DFT results

(22-43) symmetric tilt grain boundary about the [1-100] axis in hcp Ti | DFT-r2SCAN | shortest Ti-Ti distance 2.61 Å